monoclinic CdPTe3 (C2/m, no. 12) was studied in PBE+D3(BJ), where its effective mass of electrons equals 0.33 mₑ.